| crystal | space group | case | method | remark | electron affinity [eV] |
|---|---|---|---|---|---|
| O2SrZn(100) slab | #62 | film thickness 8.7 Å | DFT (r2SCAN) | doubtful: the cells may differ in a second way, such as a distortion that only some of them made, so their differences needn't come from the stated change | 3.5 |
| Al2AsSb | P3m1 | (11-20) surface, 6.3 Å film | vdW-DF3-opt1 | - | 4.6 |
| Mg3O8Sn5 | #35 | isolated sheet, layer count 2 | r2SCAN+rVV10 | doubtful | 3.5 |
| Bi2InS4Cl | C2/m | (010) surface, 9.7 Å film | DFT (PBEsol) | - | 4.5 |
| EuH2(001) slab | #62 | film thickness 13.8 Å | hybrid DFT (HSE06) | - | 1.1 |
| CdCl2-type Br2Cd | - | isolated sheet, layer count 2 | PBEsol+D3 | - | 4.3 |
| Cl6Mg2Mn | #12 | isolated sheet, layer count 2 | rVV10 | - | 4.7 |
| Al3B5N5P3 | #8 | isolated sheet, layer count 2 | DFT (LDA) | doubtful: the cell may not be fully relaxed | 4.5 |
| Cd2MgS3(010) slab | #36 | film thickness 7.1 Å | DFT (PBEsol) | - | 4.1 |
| MgHN | Ama2 | (110) surface, 5.3 Å film | WC | - | 2.7 |
| CdCu2GeSTe3(010) slab | #8 | film thickness 12.7 Å | DFT (PBEsol) | - | 4.5 |
| AlAs5BGa3(100) slab | #44 | film thickness 7.7 Å | DFT (r2SCAN) | - | 4.4 |
| KO(110) slab | #64 | film thickness 9.6 Å | DFT (r2SCAN) | - | 0.5 |
| F6MgMn2(0001) slab | #148 | film thickness 20.3 Å | r2SCAN+rVV10 | doubtful: the cell's symmetry or starting geometry may have kept it from a lower structure | 4.1 |
| Tl2ZnSiTe4 | I-42m | (100) surface, 12.5 Å film | hybrid DFT (HSE06) | - | 4.6 |
| CsBr2 | I4/mmm | (110) surface, 10.3 Å film | WC | - | 3.5 |